Simulation summary

MGGAC run on Ba3SrTa2O9 [P-3m1], C substituting for O (C_O) (6-fold site), 3.7% C (remark: doubtful: differences from other cells or methods may come from unequal k-meshes, smearings or other settings) finished: largest spin moment on one atom = 0.760 μB
r2SCAN run on FeGe11N12O6 [P1] finished: largest spin moment on one atom = 3.074 μB
r2SCAN run on Ta4VS8 [Cm] finished: largest spin moment on one atom = 2.143 μB
PBEsol run on Rb2LiTiCl6 [P-3m1], (10-10) surface, 18.1 Å film finished: largest spin moment on one atom = 0.831 μB
r2SCAN run on Ru3FeGa2 [P4/mmm], Co substituting for Fe (Co_Fe), 1 in 4 finished: largest spin moment on one atom = 3.142 μB
HSE12 run on CsH4AlO2F4 [C2/c], neutral Al interstitial, 24-atom cell (remark: doubtful: differences from other cells or methods may come from unequal k-meshes, smearings or other settings) finished: largest spin moment on one atom = 0.244 μB
LDA run on Na2CuF4 [P21/c] finished: largest spin moment on one atom = 0.657 μB
HSE06 run on RbCoBiCl6 [P312], (11-20) surface, 13.4 Å film finished: largest spin moment on one atom = 2.724 μB
PBEsol+SOC run on NaLiReI6 [P312] (remark: not the ground state) finished: largest spin moment on one atom = 2.103 μB, largest orbital moment on one atom, in size = 0.067 μB
SCAN+rVV10 run on GdYSc2O6 [Pmn21] finished: largest spin moment on one atom = 6.836 μB
r2SCAN run on Ruddlesden–Popper Sr3V2O7, Br substituting for O (Br_O) (site 2 of 3), 1 in 28 (remark: doubtful: two programs disagree under PBEsol) finished: largest spin moment on one atom = 1.087 μB
PBEsol run on fluorite NpO2, La substituting for Np (La_Np), 1 in 8 finished: largest spin moment on one atom = 2.555 μB
vdW-DF-cx run on HfVO4 [C2/m] finished: largest spin moment on one atom = 0.940 μB
PBEsol run on Sr2UCu2S5 [C2/m] finished: largest spin moment on one atom = 1.948 μB
r2SCAN run on (100)-oriented Sr2CuCrO3S surface [P4/nmm], 9.7 Å film finished: largest spin moment on one atom = 2.456 μB
r2SCAN+D3(BJ) run on Ti3VO8 [P2/m] finished: largest spin moment on one atom = 0.868 μB
r2SCAN run on Ruddlesden–Popper Sr3Ti2O7 [I4/mmm], Mo substituting for Sr (Mo_Sr) (12-fold site), 1 in 12 (remark: doubtful) finished: largest spin moment on one atom = 2.727 μB
DD-RSH-CAM run on Bi3InS6 [Cm], Zn substituting for Bi (Zn_Bi) (site 3 of 3), 1 in 9 (remark: doubtful) finished: largest spin moment on one atom = 0.096 μB
PBEsol run on Mg2MnO3 [Immm] (remark: doubtful: it relaxed to a cell whose proportions differ from the given one's by over 8%) finished: largest spin moment on one atom = 4.152 μB
TASK run on Hf2Zr2VS10 [C2/m] finished: largest spin moment on one atom = 1.313 μB
HISS run on Hf2WTiO8 [Pm], Cl substituting for O (Cl_O) (site 6 of 8), 1 in 16 finished: largest spin moment on one atom = 1.570 μB
r2SCAN run on KNaRu2O6 [C2/c], Ba substituting for K, 1 in 4 (remark: not the ground state) finished: largest spin moment on one atom = 0.492 μB
HSE12s run on Rb2Co2NiS4 [Fmmm] finished: largest spin moment on one atom = 1.104 μB
TASK run on cubic RbMnCl3 finished: largest spin moment on one atom = 4.570 μB; vs measured: RbMnCl3 (phase not stated): ordered moment 4.2 μB (for Mn, 4.2 K, from (102) magnetic line, neutron diffraction)